| Formula | System | Functional | Remark | Result |
|---|---|---|---|---|
| reaction Hf(N(CH3)2)3(NH2)* → Hf(N(CH3)2)2(NH2)* + N(CH3)2* on Hf/N-terminated HfN(100) | - | harmonic transition-state theory on RPBE//rev-vdW-DF2 | - | lg(k_fwd/s⁻¹) at 200 °C 2.5; lg(k_fwd/s⁻¹) at 300 °C 4.4; lg(k_fwd/s⁻¹) at 400 °C 5.8 |
| the reaction Al(CH3)2BrCl* + ScBr2* → Al(CH3)BrCl* + Sc(CH3)Br2* on Al/Sc-terminated Al3Sc(111) | - | harmonic transition-state theory on rev-vdW-DF2 | this method missed its lab check on barriers; the saddle is only one stage's, and another may be higher; DFT didn't follow the whole path | log₁₀(k1/s⁻¹), forward step, per site with θ = 1 for each adsorbed reactant, T = 200 °C 2.4; log₁₀(k1/s⁻¹), forward step, per site with θ = 1 for each adsorbed reactant, T = 300 °C 4.2; log₁₀(k1/s⁻¹), forward step, per site with θ = 1 for each adsorbed reactant, T = 400 °C 5.5; log10 of the reverse rate coefficient in s⁻¹ per surface site at 300 °C, for unit coverages of the reacting species 0.2 |
| Langmuir–Hinshelwood step MoO2I2* + AlH2* → AlH2I* + MoO2I* on Mo(110) | - | harmonic transition-state theory on RPBE//rev-vdW-DF2 | no saddle, and the path may rise further | log₁₀(k1/s⁻¹), forward step, per site with θ = 1 for each adsorbed reactant, T = 200 °C -0.5; log₁₀(k1/s⁻¹), forward step, per site with θ = 1 for each adsorbed reactant, T = 300 °C 1.6; log₁₀(k1/s⁻¹), forward step, per site with θ = 1 for each adsorbed reactant, T = 400 °C 3.2 |
| reaction Ru(PhEt)(chd)* → Ru(chd)* + PhEt* on Ru(0001) precovered with 0.6 PhEt per nm² | 1.59 nm² cell, PhEt: ethylbenzene, chd: 1,3-cyclohexadiene | harmonic transition-state theory on r2SCAN+rVV10//rev-vdW-DF2 | the same calculation in rev-vdW-DF2 missed its lab check on clean surfaces' barriers; DFT didn't follow the whole path; may be too fast, as any rise to the separated fragments isn't counted | lg(k_fwd/s⁻¹) at 200 °C 2.6; lg(k_fwd/s⁻¹) at 300 °C 4.4; lg(k_fwd/s⁻¹) at 400 °C 5.6 |
| the reaction Al(CH3)3* → Al(CH3)2* + CH3* on Rh(111) precovered with 3.0 CH3 per nm² | 1.01 nm² cell | harmonic transition-state theory on optB88-vdW//rev-vdW-DF2 | the same calculation in rev-vdW-DF2 missed its lab check on clean surfaces' barriers; the layer rearranges into a higher form than its reference, and a lower one may exist; the search may have missed a lower arrangement of the layer; only an estimate, as no saddle converged; may be too fast, as any rise to the separated fragments isn't counted | lg(k_fwd/s⁻¹) at 200 °C 12.8; lg(k_fwd/s⁻¹) at 300 °C 12.8; lg(k_fwd/s⁻¹) at 400 °C 12.9; decadic logarithm of the reactive sticking coefficient at 300 °C in the absence of blocking by the layer 0.0 |
| the reaction SiHCl3* → SiCl3* + H* on Si-terminated C54-TiSi2(111) | - | harmonic transition-state theory on optB88-vdW//rev-vdW-DF2 | the same calculation in rev-vdW-DF2 missed its lab check on barriers; an adsorbed state has a lower form, perhaps behind a barrier; a pose with a barely broken bond is lower; an earlier saddle may be higher; only an estimate, as no saddle converged | lg(k_fwd/s⁻¹) at 200 °C 11.7; lg(k_fwd/s⁻¹) at 300 °C 11.7; lg(k_fwd/s⁻¹) at 400 °C 11.8 |
| reaction Ni(acac)2* + H* → Ni(acac)* + Hacac* on Ni/Si-terminated NiSi(111) | Hacac: acetylacetone (enol), acac: acetylacetonate | harmonic transition-state theory on optB88-vdW//rev-vdW-DF2 | the same calculation in rev-vdW-DF2 missed its lab check on barriers; an adsorbed state has a lower form, perhaps behind a barrier; only an estimate, as no saddle converged | log₁₀(k1/s⁻¹), forward step, per site with θ = 1 for each adsorbed reactant, T = 200 °C 2.7; log₁₀(k1/s⁻¹), forward step, per site with θ = 1 for each adsorbed reactant, T = 300 °C 4.3; log₁₀(k1/s⁻¹), forward step, per site with θ = 1 for each adsorbed reactant, T = 400 °C 5.5 |
| the reaction CH2CH* → CH2C* + H* on Si-terminated tetragonal MoSi2(112) | - | harmonic transition-state theory on r2SCAN+rVV10//rev-vdW-DF2 | the same calculation in rev-vdW-DF2 missed its lab check on barriers; the surface itself rearranges | lg(k_fwd/s⁻¹) at 200 °C 1.8; lg(k_fwd/s⁻¹) at 300 °C 3.5; lg(k_fwd/s⁻¹) at 400 °C 4.7; log10 of the reverse rate coefficient in s⁻¹ per surface site at 300 °C, for unit coverages of the reacting species 1.4 |
| CH2CNH* → CH2CN* + H* on the Si-terminated TaSi2(10-12) surface | - | harmonic transition-state theory on r2SCAN+rVV10//rev-vdW-DF2 | the same calculation in rev-vdW-DF2 missed its lab check on barriers | lg(k_fwd/s⁻¹) at 200 °C 1.5; lg(k_fwd/s⁻¹) at 300 °C 3.6; lg(k_fwd/s⁻¹) at 400 °C 5.1; log10 of the reverse rate coefficient in s⁻¹ per surface site at 300 °C, for unit coverages of the reacting species 4.3; log10 of the fraction of gas-phase collisions with the surface that lead to reaction at 300 °C 0.0 |
| TaF5* → TaF4* + F* on the N-terminated ε-TaN(10-11) surface | - | harmonic transition-state theory on RPBE//rev-vdW-DF2 | no saddle was found on the path | lg(k_fwd/s⁻¹) at 200 °C 13.0; lg(k_fwd/s⁻¹) at 300 °C 13.1; lg(k_fwd/s⁻¹) at 400 °C 13.1; log10 of the reverse rate coefficient in s⁻¹ per surface site at 300 °C, for unit coverages of the reacting species 3.8; log10 of the fraction of gas-phase collisions with the surface that lead to reaction at 300 °C 0.0 |
| the reaction Co(CO)3* → Co(CO)2* + CO* on Co/Si-terminated CoSi2(110) | - | harmonic transition-state theory on optB88-vdW//rev-vdW-DF2 | the same calculation in rev-vdW-DF2 missed its lab check on barriers | lg(k_fwd/s⁻¹) at 200 °C 10.1; lg(k_fwd/s⁻¹) at 300 °C 10.6; lg(k_fwd/s⁻¹) at 400 °C 10.9; log10 of the reverse rate coefficient in s⁻¹ per surface site at 300 °C, for unit coverages of the reacting species 7.0 |
| elementary step NH2* → NH* + H* at the Al/Co-terminated (110) surface of CoAl | - | harmonic transition-state theory on r2SCAN+rVV10//rev-vdW-DF2 | the same calculation in rev-vdW-DF2 missed its lab check on barriers; the slab's lower magnetic state isn't used | lg(k_fwd/s⁻¹) at 200 °C 9.2; lg(k_fwd/s⁻¹) at 300 °C 9.9; lg(k_fwd/s⁻¹) at 400 °C 10.4; log10 of the reverse rate coefficient in s⁻¹ per surface site at 300 °C, for unit coverages of the reacting species 2.9 |